1. orthorhombic ZrCaO₃ (space group Pnma): r²SCAN thermal pressure at 300 K (a) 3.2 MPa/K, thermal pressure at 300 K (b) 4.1 MPa/K, thermal pressure at 300 K (c) 4.6 MPa/K
2. MgAgPO₄ (space group I4̄): r²SCAN strongest Raman line 975 cm-1, strongest Raman line percent of area 39, strongest Raman line efficiency 46 ×10⁻⁹ per cm per sr, total Raman efficiency 120 ×10⁻⁹ per cm per sr, mean electronic permittivity 2.64
3. RuCaO₄ (space group Pbcn), 600 K: r²SCAN frequency below which heat is carried in 100 nm grains (50%) 69 cm-1, frequency below which heat is carried in 100 nm grains (90%) 279 cm-1
4. ZnNaHP₂O₇ (space group P1̄): r²SCAN strongest infrared line 2196 cm-1, strongest infrared line's intensity 4133 km/mol, total infrared intensity 12208 km/mol, highest polar longitudinal frequency 2341 cm-1
5. C₄H₁₂N₁₂Na₂O₆ (space group C2/m), negative charge carriers (e⁻): HSE06+SOC (remark: The electrons are so heavy that they may hop rather than move in bands, which the calculation assumes) Seebeck coefficient at 600 K (doping 1e+18 per cm³) -755 μV/K, Seebeck coefficient at 600 K (doping 1e+19 per cm³) -557 μV/K, Seebeck coefficient at 600 K (doping 1e+20 per cm³) -357 μV/K, Seebeck coefficient at 600 K (doping 1e+21 per cm³) -144 μV/K
6. RbLuS₂O₈ (space group P2/c), mobile holes (h⁺): HSE06+SOC (remark: The holes are so heavy that they may hop rather than move in bands, which the calculation assumes) Seebeck coefficient at 600 K (doping 1e+18 per cm³) 851 μV/K, Seebeck coefficient at 600 K (doping 1e+19 per cm³) 653 μV/K, Seebeck coefficient at 600 K (doping 1e+20 per cm³) 454 μV/K, Seebeck coefficient at 600 K (doping 1e+21 per cm³) 257 μV/K
7. In₂S₃ (space group P6₁), 300 K: r2SCAN+rVV10 lattice thermal conductivity 2.1 W/(m K), isotopically pure lattice thermal conductivity 2.1 W/(m K), lattice thermal conductivity in 100 nm grains 1.2 W/(m K), lattice thermal diffusivity 1.4 mm²/s, isochoric heat capacity 1.47 MJ/(m³ K), heat capacity weighted anharmonic linewidth percent of frequency 2.1
8. Fe₆MnBa₇F₃₄ (space group C2/m): r2SCAN+U (remark: without LO-TO splitting) top optical phonon 562 cm⁻¹
9. spinel Y2CdS4 (space group Fd-3m): r2SCAN+rVV10 volume 25.1 Å³ per atom
10. MgCa₃Se₄ (space group P4/mmm): r2SCAN+rVV10 rms displacement at 298 K (Ca, c) 0.096 Å, rms displacement at 298 K (Ca, perpendicular to c) 0.092 Å, rms displacement at 298 K (Mg, c) 0.107 Å, rms displacement at 298 K (Mg, perpendicular to c) 0.182 Å, rms displacement at 298 K (Se, c) 0.091 Å, rms displacement at 298 K (Se, perpendicular to c) 0.097 Å
11. Sr3ZnSb2O9 (space group P-3m1): r2SCAN+SOC undoped Seebeck coefficient (a, 900 K) -596 μV/K, undoped Seebeck coefficient (c, 900 K) -763 μV/K
12. SnNa₄O₄ (space group P1̄): r²SCAN highest polar longitudinal frequency 703 cm-1